* VCr2MoN4 [Pmm2]: SevenNet-0 (machine-learned potential) (remark: without LO-TO splitting) highest Γ-point phonon frequency 661 cm^-1
* In3Sc5N8 [P3m1]: DFT (r2SCAN) mh* (harmonic average over directions) 0.307 m_0